TiSiC2 (R3m), +2% biaxial strain in the (0001) plane
functional: SCAN+rVV10
energy relative to the unstrained cell: 11.65 meV/atom
mean in-plane stress, positive in tension: 7.781 GPa

beta-cristobalite SiO₂ (I4̄2d), +1.5% isotropic strain within the (100) plane
functional: non-SCC DFTB (tight binding)
energy relative to the unstrained cell: 2.332 meV/atom
mean in-plane stress, positive in tension: 1.746 GPa

PtGe2 (Pnnm), +2% biaxial strain in the (001) plane
functional: DFT-HSE06
remark: doubtful
energy relative to the unstrained cell: 13.19 meV/atom

V5Ni (P2/m), +1% biaxial strain in the (001) plane
functional: PET-OMat-S (machine-learned potential)
energy relative to the unstrained cell: 1.842 meV/atom
mean in-plane stress, positive in tension: 2.278 GPa